Simulation summary

Task: estimate the optB88-vdW result for HfTiPt2Se6Te2 (space group P1) (remark: doubtful: it includes the strain energy of another functional's geometry).
Answer: enthalpy of mixing ΔH_mix from the Cm end members TiPtSe3Te and HfPtSe3Te 1.340 meV per atom